Calculated properties

Ti2NbH7 (P-3m1) by r2SCAN => net magnetic moment 0.00 μB/atom
ZnGa2GeN4 (Pmn21), temperature: 300, grain: 1000 by HSE06 => lattice thermal conductivity in its best direction at 300 K by the Boltzmann equation in HSE06 95.20 W/(m K), mean lattice thermal conductivity with one isotope of each element at 300 K by the Boltzmann equation in HSE06 100.66 W/(m K), share of the heat-carrying phonons' scattering that is by four-phonon collisions at 300 K by the Boltzmann equation in HSE06 3.2 %, free path beyond which half of the heat is carried at 300 K by the Boltzmann equation in HSE06 610.9 nm, lattice thermal conductivity along a at 300 K by the Boltzmann equation in HSE06 90.60 W/(m K), lattice thermal conductivity along b at 300 K by the Boltzmann equation in HSE06 90.92 W/(m K)